Computed values

With GGA-PBEsol, we obtain for trigonal YCu₂As₂ (P3̄m1) a DOS within ~0.4 eV of EF of 0.433 states/eV per atom.
Calculations on a neutral W vacancy (site 2 of 3) in NbW3Se7Te (P3m1) (48-atom cell) with HSE06 yield a DOS within ~0.4 eV of EF of 0.242 states/eV per atom.
With r2SCAN+D3(BJ), we obtain for neutral V_Nb (next to 3 S and 3 Se) in trigonal Nb₂Sn₂S₇Se (P3m1) (36-site supercell) a DOS within ~0.4 eV of EF of 0.257 states/eV per atom.
Calculations on Pt2NiCu3 (I41/amd) with r2SCAN+rVV10 yield a DOS within ~0.4 eV of EF of 0.836 states/eV per atom.
Calculations on HgSbAs (P3m1) with HSE06 (remark: doubtful) yield a DOS within ~0.4 eV of EF of 0.231 states/eV per atom.
With GGA-PBEsol, we obtain for neutral Cr_W in orthorhombic WCrB (Pnma) (24-site supercell) a DOS within ~0.4 eV of EF of 0.708 states/eV per atom.
Calculations on a neutral La vacancy in LaAu6 (C2/c) (28-atom cell) with GGA-PBEsol yield a DOS within ~0.4 eV of EF of 0.356 states/eV per atom.
Calculations on cubic TaPtCu₄ (F4̄3m) with HISS (remark: doubtful: the average over energy may be far from the value at the Fermi level itself, and can even change the other way) yield a DOS within ~0.4 eV of EF of 0.314 states/eV per atom.
With OFR2, we obtain for orthorhombic Pt₈CoAuZn₆ (Cmmm) a DOS within ~0.4 eV of EF of 0.363 states/eV per atom, a degree of spin polarisation around EF of -15.74 % and a largest on-site spin moment of 2.013 μB.
Calculations on Cu_Rh in orthorhombic ZrRhAs (Pnma) (x_Cu = 25%) with LAK yield a DOS within ~0.4 eV of EF of 0.421 states/eV per atom.
Calculations on neutral V_Mo in hexagonal W₂MoN₃ (P6̄m2) (24-site supercell) with vdW-DF yield a DOS within ~0.4 eV of EF of 0.465 states/eV per atom.
Calculations on Ti5Ru6Al (Immm) with r²SCAN yield a DOS within ~0.4 eV of EF of 0.308 states/eV per atom.
With rev-vdW-DF2, we obtain for neutral V_Mg (site 3 of 3) in tetragonal SrMg₆Ga₂ (P4/mmm) (36-site supercell) a DOS within ~0.4 eV of EF of 0.425 states/eV per atom.
With r2SCAN+SOC, we obtain for Mg substituting for Ti in B11 TiAg (P4/nmm) (1 in 16) a DOS within ~0.4 eV of EF of 0.531 states/eV per atom.
With r²SCAN, we obtain for neutral V_Ir in hexagonal Ba₂IrO₆ (P6₃mc) (54-site supercell) a DOS within ~0.4 eV of EF of 0.533 states/eV per atom.
With PBEsol+D3(BJ), we obtain for monoclinic CdCu₂O₃ (P2/m) a DOS within ~0.4 eV of EF of 0.312 states/eV per atom.
Calculations on neutral Sc_Mg in hexagonal Mg₂Sc₃Ni₃ (P6₃/mcm) (32-site supercell) with GGA-PBEsol yield a DOS within ~0.4 eV of EF of 0.826 states/eV per atom.
With GGA-PBEsol, we obtain for Na_Ag (site 1 of 2) in 4H-Ag (substituted fraction x = 1/36) a DOS within ~0.4 eV of EF of 0.282 states/eV per atom.
With GGA-PBEsol, we obtain for a neutral Cu-on-Ga antisite (4-fold site) in Ca3Cu8Ga3 (P-1) (28-atom cell) a DOS within ~0.4 eV of EF of 0.410 states/eV per atom.
With r²SCAN, we obtain for cubic W₄Ta₃Mo₉ (Pm3̄m) a DOS within ~0.4 eV of EF of 0.423 states/eV per atom and a formation energy referenced to the Fm3̄m phases of WMo₃ and WTa₃ of -101.1 meV per atom.
Calculations on Se_Al in NiAs-type AlAs (substituted fraction x = 1/18) with OFR2 yield a DOS within ~0.4 eV of EF of 0.223 states/eV per atom.
Calculations on CaAg3Ga2 (P6/mmm) with N12 yield a DOS within ~0.4 eV of EF of 0.398 states/eV per atom.
Calculations on Al_Si in tetragonal Y₃Si₂ (P4/mbm) (x_Al = 6.25%) with GGA-PBEsol yield a DOS within ~0.4 eV of EF of 0.855 states/eV per atom.
Calculations on orthorhombic Pt₄ZnIn₂Ga (Fmm2) with HSE06 yield a DOS within ~0.4 eV of EF of 0.292 states/eV per atom.
With GGA-PBEsol, we obtain for tetragonal KAgF₃ (I4/mcm) a DOS within ~0.4 eV of EF of 0.269 states/eV per atom.
With GGA-PBEsol, we obtain for NdIrSi3 (I4mm) a DOS within ~0.4 eV of EF of 1.291 states/eV per atom, a degree of spin polarisation around EF of 77.55 % and a largest on-site spin moment of 3.163 μB.
Calculations on neutral V_Ta (14-fold site) in a sheet of Ta₂Se (54-site supercell) with HSE06 yield a DOS within ~0.4 eV of EF of 0.436 states/eV per atom.
Calculations on ZrWN (P4/nmm) with r2SCAN+D3(BJ)-ATM yield a DOS within ~0.4 eV of EF of 0.854 states/eV per atom.
With rVV10, we obtain for neutral Mn_Te in rhombohedral MnNiSTe (R3m) (28-site supercell) a DOS within ~0.4 eV of EF of 0.548 states/eV per atom, a degree of spin polarisation around EF of 44.83 %, a total spin magnetic moment of the cell of 30.01 μB and a largest on-site spin moment of 4.131 μB.
With r²SCAN, we obtain for a neutral Sr vacancy in SrMg2Rh2 (P4/mbm) (30-atom cell) a DOS within ~0.4 eV of EF of 0.661 states/eV per atom.
With r²SCAN, we obtain for S_N in monoclinic FeCo₂PdN (P2/m) (substituted fraction x = 1/6) a DOS within ~0.4 eV of EF of 0.574 states/eV per atom, a degree of spin polarisation around EF of -72.45 %, a total spin magnetic moment of the cell of 38.56 μB and a largest on-site spin moment of 2.950 μB.
Calculations on N_C in rhombohedral Ti₂CSb (R3̄m) (substituted fraction x = 1/7) with r2SCAN+SOC yield a DOS within ~0.4 eV of EF of 0.790 states/eV per atom.